DFT results

crystal, system, functional, remark, result
MoCl4_ads on molybdenum (111), -, rev-vdW-DF2, "some starts fell apart, so it may be short-lived", zero-point energy change on adsorption 0.02 eV; net Bader charge on the adsorbate -1.48 e; work function change on adsorption (one adsorbate per 1.2 nm²) 0.36 eV; highest harmonic wavenumber of the adsorbate 299 cm-1
MoCl4 on Si-terminated tetragonal MoSi2(112), -, rev-vdW-DF2, -, zero-point energy change on adsorption 0.02 eV; net Bader charge on the adsorbate -1.36 e; work function change on adsorption (one adsorbate per 1.24 nm²) 0.41 eV; highest harmonic wavenumber of the adsorbate 325 cm-1
[CH3][N]1[SiH]2[N]([CH3])[C]12[CH3] adsorbed on Ir(111), -, rev-vdW-DF2, "a pose with a barely broken bond is lower; some starts fell apart, so it may be short-lived", zero-point energy change on adsorption 0.03 eV; net Bader charge on the adsorbate 0.63 e; work function change on adsorption (one adsorbate per 1.03 nm²) -1.29 eV; highest harmonic wavenumber of the adsorbate 3026 cm-1
CH3CCH_ads on rhodium (111), -, rev-vdW-DF2, -, zero-point energy change on adsorption 0.04 eV; net Bader charge on the adsorbate -0.24 e; work function change on adsorption (one adsorbate per 1.01 nm²) -0.57 eV; highest harmonic wavenumber of the adsorbate 2993 cm-1
CuCl adsorbate on the aluminum-terminated (001) face of θ-CuAl2, -, rev-vdW-DF2, "some starts fell apart, so it may be short-lived", zero-point energy change on adsorption 0.03 eV; net Bader charge on the adsorbate -1.30 e; work function change on adsorption (one adsorbate per 1.46 nm²) 0.29 eV; highest harmonic wavenumber of the adsorbate 263 cm-1
CH3Cl on the Si-terminated (10-12) surface of NbSi2, -, rev-vdW-DF2, -, zero-point energy change on adsorption 0.03 eV; net Bader charge on the adsorbate -0.03 e; work function change on adsorption (one adsorbate per 1.53 nm²) -0.50 eV; highest harmonic wavenumber of the adsorbate 3088 cm-1
Ru(CH2CHCHCH2)(PhEt) adsorbed on Ru(10-11), PhEt: ethylbenzene, rev-vdW-DF2, -, zero-point energy change on adsorption -0.21 eV; net Bader charge on the adsorbate -0.66 e; work function change on adsorption (one adsorbate per 1.59 nm²) -1.05 eV; highest harmonic wavenumber of the adsorbate 3066 cm-1
N2 adsorbed on Si-terminated NiSi2(111), -, rev-vdW-DF2, -, zero-point energy change on adsorption 0.02 eV; net Bader charge on the adsorbate -0.03 e; work function change on adsorption (one adsorbate per 1.15 nm²) -0.01 eV; highest harmonic wavenumber of the adsorbate 2341 cm-1
CH3OH on Al/Sc-terminated Al3Sc(111), -, rev-vdW-DF2, -, zero-point energy change on adsorption 0.04 eV; net Bader charge on the adsorbate -0.05 e; work function change on adsorption (one adsorbate per 1.16 nm²) -0.67 eV; highest harmonic wavenumber of the adsorbate 3567 cm-1
AlI3 on the Al-terminated (110) surface of Al3Ti, -, rev-vdW-DF2, "some starts fell apart, so it may be short-lived", zero-point energy change on adsorption 0 eV; net Bader charge on the adsorbate -1.18 e; work function change on adsorption (one adsorbate per 1.4 nm²) 0.32 eV; highest harmonic wavenumber of the adsorbate 265 cm-1
Co(CO)4 on the Si-terminated (111) surface of CoSi2, -, rev-vdW-DF2, -, zero-point energy change on adsorption 0.06 eV; net Bader charge on the adsorbate -0.83 e; work function change on adsorption (one adsorbate per 1.12 nm²) -0.06 eV; highest harmonic wavenumber of the adsorbate 2053 cm-1
SiFI3 on Si-terminated tetragonal WSi2(112), -, rev-vdW-DF2, -, zero-point energy change on adsorption 0.01 eV; net Bader charge on the adsorbate 0.01 e; work function change on adsorption (one adsorbate per 1.24 nm²) -0.06 eV; highest harmonic wavenumber of the adsorbate 853 cm-1
cyclo[CH2CH2CH2CHCH] adsorbed on Si-terminated C54-TiSi2(111), -, rev-vdW-DF2, -, zero-point energy change on adsorption 0.03 eV; net Bader charge on the adsorbate -1.13 e; work function change on adsorption (one adsorbate per 1.36 nm²) -0.50 eV; highest harmonic wavenumber of the adsorbate 3000 cm-1
AlH3 adsorbed on Cu(111), -, rev-vdW-DF2, "some starts fell apart, so it may be short-lived", zero-point energy change on adsorption 0.07 eV; net Bader charge on the adsorbate 0.28 e; work function change on adsorption (one adsorbate per 0.9 nm²) 0.01 eV; highest harmonic wavenumber of the adsorbate 1901 cm-1
SiBr3Cl adsorbed on Si-terminated ZrSi2(021) (axes c < a < b), -, rev-vdW-DF2, -, zero-point energy change on adsorption 0.01 eV; net Bader charge on the adsorbate -0.06 e; work function change on adsorption (one adsorbate per 0.92 nm²) -0.30 eV; highest harmonic wavenumber of the adsorbate 561 cm-1